First-principles data

Compound	Symmetry	Method	ε1 at 633 nm	Imaginary permittivity ε″ at 633 nm
Sc4NiAl3	P4/mmm	DFT (r2SCAN)	-0.38	23
Sc₆NiRh intermetallic	I4/mmm, no. 139	DFT (r2SCAN)	-1.4	11
scandium silver germanide Sc₃Ag₄Ge₄	Immm, no. 71	DFT (r2SCAN)	8.3	24
hafnium ruthenium aluminum germanide Hf₃RuAl₃Ge₂	P-62m, no. 189	DFT (r2SCAN)	9.6	27
HfPd8Zn2	C2/m	DFT (r2SCAN)	-4.0	23
AgZnGa4	P2/c	DFT (r2SCAN)	-29	31
EuCu5	P6/mmm	DFT (r2SCAN)	-8.3	10
PdAu₅Zn₂ intermetallic	Pbam, no. 55	DFT (r2SCAN)	-11	14
Sr2Pt4ZnIn3	P-4m2	DFT (r2SCAN)	-11	14
LaPdAu11	C2/m	DFT (r2SCAN)	-7.2	17
Y4SbAsSe2	P2/m	r2SCAN+rVV10	4.6	3.4
Mg2Pd9Sn	I4mm	DFT (r2SCAN)	-10	19
HfRuIn₅ intermetallic	P4/mmm, no. 123	DFT (r2SCAN)	2.8	16
Y5Ni2As	I4/mcm	DFT (r2SCAN)	-0.93	16
rubidium rhodium iridium antimonide RbRhIrSb₂	I-4m2, no. 119	r2SCAN+rVV10	8.9	15
platinum copper silicide Pt₂CuSi₄	R-3m, no. 166	DFT (r2SCAN)	-3.4	18